compound, symmetry, case, theory, result
RhBO3, R-3c, "temperature: 300, grain: 20", Boltzmann equation in r2SCAN, "mean lattice thermal conductivity at 300 K by the Boltzmann equation in r2SCAN 63.27 W/(m K); lattice thermal conductivity in its worst direction at 300 K by the Boltzmann equation in r2SCAN 58.33 W/(m K); ratio of the best direction's lattice thermal conductivity to the worst's at 300 K by the Boltzmann equation in r2SCAN 1.13; mean width of the phonons, as a share of their frequency, at 300 K by the Boltzmann equation in r2SCAN 0.56 %; share of the lattice thermal conductivity that is tunnelling between modes at 300 K by the Boltzmann equation in r2SCAN 0.53 %; mean lattice thermal conductivity in r2SCAN at 300 K in grains of 20 nm 11.7 W/(m K)"
Na5Ca4V4O16F, I-4, -, DFT-r2SCAN, formation energy -2.85 eV per atom
KCaCu2H6, Fm-3m, -, DFT-r2SCAN, formation energy -0.22 eV per atom
Zr8O15, P1, -, r2SCAN with independent particles and G0W0's gap, spread of the onset of absorption between polarisations 0.21 eV; electronic permittivity by independent particles 5.08; limiting solar efficiency of a film 500 nm thick 11.9 %; absorption coefficient at 230 nm 20.79 per μm
NaGa2ON, R3m, temperature: 300, "Boltzmann equation in PET-MAD, on a structure that the potential relaxed and DFT didn't", "mean lattice thermal conductivity at 300 K by the Boltzmann equation in a learned potential 7.14 W/(m K); lattice thermal conductivity in its best direction at 300 K by the Boltzmann equation in a learned potential 9.13 W/(m K); lattice thermal conductivity in its worst direction at 300 K by the Boltzmann equation in a learned potential 3.16 W/(m K); ratio of the best direction's lattice thermal conductivity to the worst's at 300 K by the Boltzmann equation in a learned potential 2.89; mean lattice thermal conductivity with one isotope of each element at 300 K by the Boltzmann equation in a learned potential 7.21 W/(m K); mean width of the phonons, as a share of their frequency, at 300 K by the Boltzmann equation in a learned potential 2.76 %"
CaVO(AsO4), P21, -, DFT-r2SCAN, density 4.15 g/cm³; energy above competing phases 111 meV/atom; cohesive energy 5.34 eV/atom
V6CoGa, F4132, -, DFT-r2SCAN, density 7.02 g/cm³; energy above competing phases 40 meV/atom; cohesive energy 4.63 eV/atom; states at Fermi level 1.22 per eV per atom
Zr3TiTa16N24(10-13), P312, -, DFT-r2SCAN, surface energy 2.45 J/m²
AgAlTe2, P-4m2, -, r2SCAN+rVV10, energy above competing phases 30 meV/atom
Cs4Cu2Cd5S8, C2, -, DFT-r2SCAN, calculated band gap 2.41 eV
HgCd2ZnSb4, P21, temperature: 300, DFT-r2SCAN, lattice thermal conductivity along c at 300 K by the Boltzmann equation in r2SCAN 0.34 W/(m K)
Ba6SrZr(BO3)6, R-3, -, DFT-HSE06, "highest vibration at Γ, without the longitudinal shift, in HSE06 1341 cm⁻¹; strength of the strongest infrared line in HSE06 6860 km/mol per formula unit; strength per volume of all the infrared lines in HSE06 56.12 km/mol per Å³; share of the strongest infrared line in the strength of all, in HSE06 26 %"
ScCo2B2, I4/mmm, -, DFT-r2SCAN, density 6.07 g/cm³; energy above competing phases -11 meV/atom; cohesive energy 5.71 eV/atom; states at Fermi level 0.36 per eV per atom
BeSi2S, R3m, -, DFT-r2SCAN, volume 17.7 Å³ per atom
Hf2ZnGe2As2, P-4m2, -, DFT-r2SCAN, bulk modulus 107 GPa
Si3B3O9N, P-6c2, -, G₀W₀@r2SCAN, calculated least direct gap by G0W0 with spin-orbit coupling 8.00 eV; calculated excess of the least direct gap over the band gap by G0W0 with spin-orbit coupling 0.00 eV